DFT results

[PW91] Al1 Cu1 Te2, atomically thin sheet, +6% uniaxial strain in its plane, at right angles to a shortest lattice vector: calculated min. direct gap = 0.341 eV
[r2SCAN] Ba1 Mg1 O8 Sn2 Sr2 [P-3m1, No. 164]: lowest Γ-point phonon frequency excluding acoustic modes (imaginary reported as negative) = -136.9 cm⁻¹